Calculated properties

UCu2P2O10 in C2/m, +3% equibiaxial strain in (010) by PBEsol+U+D3(BJ) -> maximum atom-resolved spin moment 0.607 μ_B